Calculations on TiVGe [I4/mmm, tetragonal] with r²SCAN+rVV10 yield a formation energy from the elements of -0.7 eV atom⁻¹.

Calculations on InZrAg [P6_3/mmc, hexagonal] with LAK yield a formation energy from the elements of -0.1 eV atom⁻¹.

Calculations on CdYAl [P6_3/mmc, hexagonal] with DFT-LDA yield a formation energy from the elements of -0.5 eV atom⁻¹.

Calculations on CaBiSbF8 [Cm, monoclinic] with PET-MAD-S 1.6+D3(BJ) (machine-learned potential) yield a formation energy from the elements of -3.0 eV atom⁻¹.